Calculated properties

We ran HSEsol on intermetallic WCrFeAl(110) surface (space group F-43m) (d_slab = 4.1 Å) and found that its magnetic moment is 1.1 μB/atom. We ran HSEsol on Ta2Co (space group I4/mcm) and found that its density of states within about 0.4 eV of the Fermi level is 0.632 states/eV per atom. When S substituting for C (next to 6 W) in NbW2C3 (space group P-6m2) (1 in 12) is calculated with r²SCAN+D3(BJ), the substitution energy is -0.2 eV. We ran hybrid DFT (HSE06) on NaLi2Rh3S6 (space group R-3) and found that its elastic Debye temperature is 387.5 K. When Rb2KCu3AsP (space group R3m) is calculated with DFT (r2SCAN), the formation energy is -0.4 eV/atom. When a (100) slab of intermetallic Ti2Pd2Ag (thickness: approx. 15 Å, indexing: ordered cell, substitution: Au for outermost Pd) is calculated with DFT-PBEsol, the mean distance to the nearest neighbour is 2.650 Å, the height between the outermost atoms is 13.53 Å and the distance from a replaced site to the nearest atom of the rest of the film is 2.734 Å. When intermetallic HgMoIr2 (space group P4/mmm) is calculated with hybrid DFT (HSE06), the elastic constant C33 is 343.1 GPa, the elastic constant C44 is 95.13 GPa, the Poisson's ratio (Hill average) is 0.303, the longitudinal speed of sound in a polycrystal is 4.609 km/s, the transverse speed of sound in a polycrystal is 2.452 km/s and the elastic Debye temperature is 325.7 K. We ran DFT (LDA) on silver substituting for lead (7-fold site) in lead zirconium titanium oxide (Pb3Zr2TiO9) (space group Cm) (substituted fraction x = 1/9) (remark: doubtful: it includes the strain energy of another functional's geometry) and found that its substitution energy is 3.5 eV. When sulfur substituting for oxygen (site 5 of 6) in magnesium zinc tin oxide (MgZnSnO4) (space group Cm) (substituted fraction x = 1/16) is calculated with DFT (r2SCAN), the lattice constant a is 10.70 Å, the lattice constant b is 6.132 Å, the lattice constant c is 6.197 Å, the mean distance from the doped site to its 4 nearest neighbours is 2.396 Å and the change in volume per atom is 4.210 %. We ran SCAN on Mo substituting for Au in purple plague (AuAl2) (space group Fm-3m) (25% Mo) and found that its density of states within about 0.4 eV of the Fermi level is 0.437 states/eV per atom. When lacunar spinel Mo4GaS8 (space group F-43m) is calculated with hybrid DFT (HSE06), the spin polarisation near the Fermi level is -68.84 % and the largest spin moment on one atom is 0.197 μB. We ran hybrid DFT (HSE06) on gallium substituting for tin in intermetallic ScPt2Sn (space group P63/mmc) (substituted fraction x = 1/8) and found that its density of states within about 0.4 eV of the Fermi level is 0.351 states/eV per atom.